First-principles data

compound & symmetry & case & method & remark & result \\
\hline
WTi & Cmmm & - & r2SCAN & - & density of states within about 0.2 eV of the Fermi level 1.316 states/eV per atom; mean Fermi velocity 4.074 10⁵ m/s \\
Ti2AlN3 & P-3m1 & at 8 GPa & LDA & - & density of states within about 0.2 eV of the Fermi level 0.247 states/eV per atom \\
NbTaCN & P6_3mc & - & LAK & - & density of states within about 0.2 eV of the Fermi level 0.275 states/eV per atom \\
Cd4CuP3 & P-6m2 & at 1 GPa & LDA & - & density of states within about 0.2 eV of the Fermi level 0.317 states/eV per atom \\
ZrWS2Te2 & P-6m2 & +1.5% biaxial strain in the (0001) plane, other dimensions held & rVV10 & - & density of states within about 0.2 eV of the Fermi level 0.571 states/eV per atom \\
Se & Pbam & - & LDA & doubtful & density of states within about 0.2 eV of the Fermi level 0.521 states/eV per atom; mean Fermi velocity 8.384 10⁵ m/s \\
ZrBa2Te4 & I4/mmm & -2.4% biaxial strain in the (001) plane, other dimensions held & PBEsol & doubtful & density of states within about 0.2 eV of the Fermi level 0.094 states/eV per atom \\
FeRuSi4 & R-3m & - & PBE & - & density of states within about 0.2 eV of the Fermi level 0.550 states/eV per atom \\